Simulation summary

[r²SCAN-D4//ωB97X-D3(BJ)] gas-phase dissociative electron attachment e⁻ + AlH3(PMe3) → AlH2(PMe3) + H⁻ (remark: not checked against measurements): thermochemical threshold at 0 K = 2.72 eV
[LDA] perovskite SrTiO3 with 3 Ba for Sr in 4 formula units, lowest arrangement found, (001) film at 0% biaxial strain, space group Pm, pseudocubic axes a ≤ b (remark: the same calculation in r2SCAN+rVV10 missed its lab check; for one orientation of the dopants; the cell is polar, so this may be a frozen ferroelectric's response; r2SCAN+rVV10 missed a lab check of how strain shifts anatase's soft mode; omits the quantum motion that keeps real SrTiO3 non-polar): soft-mode frequency (E ∥ a) = 94 cm⁻¹, soft-mode frequency (E ∥ b) = 94 cm⁻¹, ω_soft (E ∥ c) = 101 cm⁻¹, soft-mode fraction of the ionic dielectric constant along a = 0.20, soft-mode fraction of the ionic dielectric tensor component ε_ion,bb = 0.20, fraction of the c-axis ionic permittivity due to the soft mode = 0.16
[r²SCAN] amorphous In-Zn oxide (In:Zn = 1:5), Zn atom (neighbours O at 1.95, 2.01, 2.04 and 2.05 Å; nearest metal Zn at 2.78 Å; 2.26 Å from the defect) at an O vacancy holding one H (charge 0; as H on metal; the missing O was bonded to 1 In and 2 Zn; nearest metals In at 1.7 Å, Zn at 2.2 Å, Zn at 2.5 Å, Zn at 2.6 Å and Zn at 3.1 Å) (remark: not checked against measurements; a learned potential made the glass; the isotropic part lacks core polarization; this form is never the stable one in HSE06): ⁶⁷Zn Fermi contact coupling constant = -4.3 MHz, ⁶⁷Zn hyperfine tensor eigenvalue closest to zero = -4.0 MHz, ⁶⁷Zn hyperfine principal value (intermediate in magnitude) = -4.1 MHz, ⁶⁷Zn hyperfine coupling A_zz (largest-magnitude principal value) = -4.8 MHz
[r²SCAN+rVV10] a free-standing (110) film of 10 cation layers cut from rock salt (Fm-3m) MgO, 2×2 cell, with 3 H2O taken up on each face per 50 Å² cell (remark: the same calculation in HSE06 missed its lab check; sensitive to the arrangement of H; the k-mesh can miss a band edge): bulk-referenced ionization potential on the side with the higher vacuum level = 5.82 eV, bulk-referenced ionization potential on the side with the lower vacuum level = 5.68 eV
[r²SCAN] ordered Hf0.5Zr0.5O2 in Pc, oxygen divacancy (Va_O–Va_O), ordered phase of the alloy, minimum-energy defect configuration at each q (remark: the pair may not be bound; not checked against measurements): relaxation volume for q = +4, E_F at the VBM = -0.1 Å3, relaxation volume for q = +4, E_F at the CBM = 8.2 Å3, ∂E^f/∂ε_biax, (001) plane, tensile ε > 0, q = +4, E_F = VBM = 35 meV/%, rate of change of formation energy with axial tensile strain, stress applied along [100] only, charge +4, electron chemical potential at the valence band maximum = 19 meV/%
[r²SCAN+rVV10] compacted amorphous SiO2, one HF molecule, static geometry at the minimum-energy site of one simulation cell, centre 2.47 Å from the closest atom of the guest-free glass, closest contact H···O = 1.57 Å (remark: the glass is a bond-switching model): net AIM charge on the molecule = -0.04 e, molecular bond length d = 0.963 angstrom, largest single-atom displacement of the glass network = 0.13 angstrom, glass-network distortion energy ΔE_dist = 0.12 eV
[a collision-limit estimate on ωB97M(2)//PBE0-D3(BJ)] gas-phase reaction PMe2(NCO) → PMe2 + NCO (remark: not checked against measurements): log10 of the upper-bound first-order rate constant (s⁻¹) in the high-pressure limit at 200 °C = -23.9, log10 of the upper-bound first-order rate constant (s⁻¹) in the high-pressure limit at 300 °C = -16.5, log10 of the upper-bound first-order rate constant (s⁻¹) in the high-pressure limit at 400 °C = -11.3
[r²SCAN+rVV10] dimer-reconstructed Si(100)-(2×1) surface with each dimer atom capped by one H, etch step Cl2(g) → Cl (on its neighbour Si) + Cl (on the site's own Si), with the surface's Si-Si (the named bond) parted (the first reaction of Cl2 near the Si-Si dimer bond of (*Si)2(*SiH)SiH), 1.18 nm² supercell (remark: not checked against measurements): reactant adsorption energy before reaction (negative means binding) = -0.21 eV, energy of the product relative to the separated reactants = -3.49 eV
[PBEsol] monoclinic (P21/c) ZrO2 where Gd occupies 6.25% of the cation sites and F occupies 3.12% of the anion sites, fully relaxed, single Zr30Gd2O62F2 SQS: orientationally averaged static dielectric constant, clamped cell = 20.3, ε_min^S (static, smallest principal value) = 16.8, ε_2^S (static, ε_1^S ≤ ε_2^S ≤ ε_3^S, principal values) = 21.4, largest principal static relative permittivity ε^S = 22.8
[optB88-vdW] clean C54-TiSi2(001) with adsorbed BF3, molecular adsorbate, areal density 0.64 nm⁻² (remark: not checked against measurements; the thin slab distorts; the surface is metastable, as it has a lower form): binding energy to the surface (negative if bound) = -1.11 eV
[rev-vdW-DF2] CH2C(CH)O* fragmentation step giving CH2CO* + CH* on an Ir(111) slab (remark: this method missed its lab check): activation energy from the adsorbed reactant = 0.41 eV
[r²SCAN+rVV10 on rev-vdW-DF2 geometries] bare Mo(110), ordered monolayer of the thiol C10H5F17S (R-SH → RS* + ½ H2, R = 1H,1H,2H,2H-perfluorodecyl), 3.58 molecules per nm², 1 per cell (remark: this kind of calculation missed its lab check; such changes were mostly too negative): work function change upon coating = -0.11 eV